Compound, Symmetry, Functional, Remark, Energy of mixing from AgTe3 and AgSe3 in the Im-3m structure [meV/atom]
AgTeSe2, "I4/mmm, #139", WC, doubtful: it includes the strain energy of another functional's geometry, -14.14